| compound | system | theory | remark | final-state energy, EFS, with the bare neutral dangling bond and HCl in the gas phase as the energy zero [eV] |
|---|---|---|---|---|
| near-interface Ge dangling bond with three Ge back-bonds at HfO₂/Ge(001) | 0.7 Å into the Ge from interface 2, the lower (001) face of Ge against HfO2, total charge 0, reaction: among the atoms of Ge• + HCl, a step that breaks Ge-Ge, Hf-O and O-H and forms Ge-H and Hf-Cl | HISS | one path at one site in one model; an end point may not be fully relaxed; the path dips below its end; the products have a lower arrangement; not checked against measurements | 0.72 |
| Ge•(Si₂Ge) dangling bond near the relaxed Si₀.₇₅Ge₀.₂₅(001)/SiO₂ boundary | 0.9 Å into the Si0.75Ge0.25 from interface 1, total charge 0, reaction: Ge• + HCl → Ge-Cl + H | r2SCAN+rVV10 | one path at one site in one model; the released atom ends up bonded, not free; an end point may not be fully relaxed; the path dips below its end; the products have a lower arrangement; not checked against measurements | 0.29 |
| Si dangling bond back-bonded to two Si and one O near the HfO₂/Si(001) interface | 0.6 Å into the Si from interface 2, the lower (001) face of Si against HfO2, total charge 0, reaction: Si• + HCl → Si-Cl + H | RPBE | one path at one site in one model; the released atom ends up bonded, not free; not checked against measurements | 0.61 |